DFT results

[r2SCAN+D3(BJ)] Pb2CdI6 (lead cadmium iodide) in P-31m, under biaxial strain of -2.25% in the (0001) plane: energy relative to the unstrained cell = 4.679 meV/atom, mean in-plane stress, positive in tension = -0.832 GPa